{"formula": "Ti₂MnRu", "sg": "P4/mmm", "xc": "GGA-PBE", "K0 [GPa]": 190}
{"formula": "In₄GeO₈", "sg": "C2/m", "xc": "MACE-MPA-0 (machine-learned potential)", "K0 [GPa]": 76}
{"formula": "ScTaO₄ (scandium orthotantalate)", "sg": "I4̄m2", "xc": "MACE-MPA-0 (machine-learned potential)", "K0 [GPa]": 165}
{"formula": "Al4Se3S", "sg": "Pm", "xc": "PBE+D3(BJ)", "K0 [GPa]": 31}
{"formula": "ordered InSb₀.₂₅As₀.₇₅", "sg": "P4̄3m", "xc": "PBEsol+D3(BJ)", "K0 [GPa]": 56}
{"formula": "Cd2SnS3", "sg": "P-3m1", "xc": "PET-OMat-S (machine-learned potential)", "K0 [GPa]": 63}
{"formula": "ordered IrNiGe₀.₇₅Si₁.₂₅", "sg": "Pm", "xc": "MACE-MPA-0 (machine-learned potential)", "K0 [GPa]": 167}
{"formula": "L12 ScPd₃", "xc": "GGA-PBEsol", "K0 [GPa]": 173}
{"formula": "Y₂Sc₃N₅", "sg": "R3̄m", "xc": "PET-OMAD-S (machine-learned potential)", "K0 [GPa]": 185}
{"formula": "NaBaGaF₆", "sg": "P312", "xc": "PET-MAD-S 1.6 (machine-learned potential)", "K0 [GPa]": 52}
{"formula": "ordered Cd₀.₂Hg₀.₄Zn₀.₄S", "sg": "Imm2", "xc": "PET-MAD-S 1.6 (machine-learned potential)", "K0 [GPa]": 62}
{"formula": "Hg₇S₆Se", "sg": "Imm2", "xc": "Stillinger-Weber (force field)", "K0 [GPa]": 66}
{"formula": "MnFePtPd₉", "sg": "P3m1", "xc": "PET-OMat-S (machine-learned potential)", "K0 [GPa]": 150}
{"formula": "L12 TiPd₃", "xc": "PET-OMat-S (machine-learned potential)", "K0 [GPa]": 168}
{"formula": "LaSc₂BiO₆", "sg": "R3", "xc": "MACE-MPA-0+D3(BJ) (machine-learned potential)", "K0 [GPa]": 114}
{"formula": "TaTiN₂", "sg": "P6̄", "xc": "MACE-MPA-0 (machine-learned potential)", "K0 [GPa]": 273}
{"formula": "ordered Sn₀.₂₅Si₀.₂₅Ge₀.₅", "sg": "Pmm2", "xc": "GGA-PBEsol", "K0 [GPa]": 63}
{"formula": "Ti₆IrAu", "sg": "Pm3̄", "xc": "PET-MAD-S 1.6 (machine-learned potential)", "K0 [GPa]": 136}
{"formula": "PtSi (platinum monosilicide)", "sg": "Pm3̄m", "case": "at the lattice parameters of CoSi", "xc": "RPBE", "K0 [GPa]": 644}
{"formula": "ordered In₀.₅Al₀.₅P₀.₅As₀.₅", "sg": "Pmm2", "xc": "MACE-MPA-0 (machine-learned potential)", "K0 [GPa]": 73}
{"formula": "PbGe", "sg": "F4̄3m", "case": "at the lattice parameters of SnGe", "xc": "LDA", "K0 [GPa]": 65}
{"formula": "ScAgSTe", "sg": "Pmm2", "xc": "GGA-PBEsol", "K0 [GPa]": 54}
{"formula": "Co5Cu3", "sg": "P-6m2", "xc": "PET-OMat-S (machine-learned potential)", "K0 [GPa]": 167}
{"formula": "YLuF₆", "sg": "P2/m", "xc": "GGA-PBEsol", "K0 [GPa]": 89}